Computed values

optB88-vdW run on Bi2Te3 (bismuth telluride) (R-3m), 2D sheet, 1-layer finished: conduction band minimum below the vacuum level = 4.5 eV [expt.: Bi2Te3 (R-3m): electron affinity 5.2 eV]
PBE+D3(BJ) run on BiSb3Se2Te4 (Pm), 2D sheet, 2 layers thick finished: conduction band minimum below the vacuum level = 4.4 eV
HSE06@PBE run on w-aluminum nitride, (11-20) facet, 9.4 Å thick film finished: conduction band minimum below the vacuum level = 2.5 eV [expt.: AlN (wurtzite, P63mc): electron affinity 1.9 eV (298 K)]
hybrid DFT (HSE06) run on Ge2HSi, 2D sheet, Br substituted for the outermost H atoms finished: conduction band minimum below the vacuum level = 4.4 eV
r²SCAN+rVV10 run on B2CSe (R3m), 2D sheet, 2 layers thick finished: conduction band minimum below the vacuum level = 3.4 eV
DFT (PBEsol) run on Cd2SeTe2Zn (Imm2), (010) facet, 10.9 Å thick film finished: conduction band minimum below the vacuum level = 4.0 eV
DFT (PBEsol) run on CdSe2Zn (R3m), (11-20) facet, 6.2 Å thick film finished: conduction band minimum below the vacuum level = 4.0 eV
DFT (PBE) run on BN, sheet finished: conduction band minimum below the vacuum level = 1.2 eV